Simulation summary

Task: estimate the HSE06 result for the Sn–vacancy complex (Sn(In)–V(O)) in monoclinic InGaZnO4 (indium gallium zinc oxide) (P2/m) (with its cations ordered, on the In site with 6 O neighbours at a mean 2.19 Å and the O site with 3 In + 1 Zn neighbours at a mean 2.12 Å, net spin 1 μB at charge +2 and 0 μB at charge +1) (remark: one charge is never the lowest (negative U); the pair isn't bound at some charges; such barriers missed their lab check, and real ones can be far lower).
Answer: nonradiative electron capture barrier in the Marcus approximation, charge state +2 before capture 0.00 eV, hole capture barrier Eb (classical, CCD, initial charge state q = +1) 0.23 eV and Marcus activation energy for hole capture by the defect in charge state +1 0.24 eV